DFT results

crystal; space group; case; functional; remark; result
amorphous In-Ga-Zn oxide (In:Ga:Zn = 2:3:1); -; "H atom (of a hydroxyl; nearest O at 1.032 and 1.50 Å; its O has Ga at 1.87 Å (which has 4 O), In at 2.26 Å (5 O), In at 2.45 Å (5 O)) at interstitial H (charge -1; as a hydroxyl; nearest metals Ga at 2.3 Å, Ga at 2.4 Å, In at 2.7 Å, In at 2.8 Å and In at 3.0 Å)"; HSE06 on r2SCAN geometries; "such values missed their lab check, which had only other elements; a learned potential made the glass; metals trap two of the electrons, and in HSE06 such forms are almost never as stable as charge +1; includes a lasting rearrangement of the glass"; "²H QCC (C_Q) 0.128 MHz; electric-field-gradient (EFG) asymmetry η 0.07"
bare Au(111); -; ordered monolayer of the phosphonic acid C12H11O3P (R-PO(OH)2 → RPO3H* + ½ H2, R = biphenyl-4-yl); rev-vdW-DF2; "this kind of calculation missed its lab check; without the herringbone reconstruction"; optimal packing density among 3.43, 3.92 and 4.58 (lowest energy per molecule) 4.58 molecules/nm²
TaF5(ads) → TaF4(ads) + F(ads) on Si-terminated TaSi2(10-12) at an F precoverage of 15.7 nm⁻²; -; A = 1.53 nm²; RPBE//rev-vdW-DF2; "the surface itself rearranges; the layer rearranges into a lower form than its reference; an adsorbed state may be short-lived; it may split as it lands; the layer has a lower arrangement that the search missed; counts from the reactant's rearranged layer; the search may have missed a lower arrangement of the layer; may include a further rebuilding of the surface; the reactant is unbound in this method, so this means little"; barrier height from the adsorbed reactant to the transition state 0.57 eV
zinc blende indium monophosphide; -; P-site Ga (GaP), charge -1, spin 1/2, about C1 symmetry, nucleus: In with 1 Ga at 2.52 Å and 3 P at 2.58 to 2.59 Å, 2.52 Å from the atom with the most spin; PBEsol on HSE06 geometries; the isotropic part lacks core polarization; "Fermi contact hyperfine parameter a of ¹¹⁵In -96.5 MHz; b(¹¹⁵In) (A∥ = a + 2b) -0.61 MHz"
molybdenum (Mo); Im-3m, cubic; ordered W-for-Mo substitution (1 per 16 Mo sites), Mo15W (Pm-3m), neutral cell; r2SCAN meta-GGA; good to about 1 Å³; ΔV per W atom vs. the undoped host 0.2 Å^3
a shorted capacitor of polar (Pca21) Hf0.5Zr0.5O2 (111) between Pt(111) electrodes; -; 6 cation planes thick, ordered alloy, fcc Pt strained to fit the film, abrupt single-domain model, polarization counted from cubic fluorite, with Al in place of all the outermost cations and 1/2 O removed for each outermost cation at its top interface, polarized toward the top interface; r2SCAN+rVV10; "the same calculation in HSE06 missed its lab check; an electrode reconstructed"; "n-type SBH (polarization away from the interface) 2.44 eV; electron SBH at the interface on the head side of the polarization vector 2.90 eV; p-type Schottky barrier with polarisation pointing away from the interface 2.17 eV; hole Schottky barrier height with polarization pointing toward the interface 1.71 eV"
cyclo-C(CHC)CH(O)CHCHCH adsorbed on Rh(100); -; -; rev-vdW-DF2; -; "d(C_ads–Rh_surf), shortest 1.96 angstrom; d(O_ads–Rh_surf), shortest 2.08 angstrom; longest C–C bond in the adsorbed species 1.53 angstrom; C–O bond length in the adsorbate 1.42 angstrom"
platinum dialuminide (PtAl2); Fm-3m, cubic; one I atom captured by the Pt monovacancy, nearest neighbors of I: 8 Al; r2SCAN meta-GGA; "not checked against measurements; the lowest interstitial has a host atom off its site, which may take a high barrier to reach; in the undisturbed crystal it would dissolve less, bind to vacancies much more strongly and perhaps move faster"; "vacancy trapping energy of interstitial iodine neglecting zero-point energy (positive when trapping is favorable) 2.74 eV; Eb of interstitial I to the vacancy (with ZPE, Eb > 0 for attraction) 2.74 eV"
P at the Si site with added H near the SiO2/Si(001) interface, interface structure 3; -; 7.7 Å from interface 1 on the Si side; r2SCAN meta-GGA; "one site in one model; not checked against measurements"; detachment energy of hydrogen as a free atom, with the charge state staying at +1 0.84 eV
hydrogen interstitial (H_i) in a-In-W-Zn-O with In:W:Zn = 3:1:2; -; simulation cell of 155 atoms, sample ID 1; DD-PBE0; "a learned potential made the glass; not checked against measurements"; "E_CBM − ε(+1/-1) for the lowest-energy site at each q (hydride only at q = -1) 0.01 eV; depth of the thermodynamic transition level ε(+1/-1) below the CBM, using the most stable site for each charge 0.31 eV"
a-SiO2 (1 OH : 6 Si) with a single Ni interstitial; -; charge state 0, averaged over the lowest-energy site in each cell; r2SCAN meta-GGA; "this method missed its lab check; the glass is a bond-switching model"; nearest-neighbour distance from Ni 1.61 angstrom
a-In–Ga–Zn–O with cation ratio In:Ga:Zn = 10:1:1; -; Ga atom (bonded to 5 O at 1.89 to 2.00 Å), defect-free quenched configuration #6; LAK on r2SCAN geometries; "such values missed their lab check; a learned potential made the glass"; NQCC C_Q for Ga-71 23.6 MHz